Calculated properties

The B_Ga-V_Ga associate in alpha-GaN (overall spin moment 2 μB when the defect charge is +1, 3 μB when it is 0) was studied in HISS (remark: the same atoms are lower as another defect; may be a broken-symmetry spin state; the spin is unsure; such values missed their lab check), where its vertical emission energy if radiative (electron capture at charge +1) equals 2.13 eV, its vertical photoionization energy (electron release from charge 0) equals 3.48 eV, its vertical emission energy if radiative (hole capture at charge 0) equals 0.58 eV and its vertical photoionization energy (hole release from charge +1) equals 1.92 eV.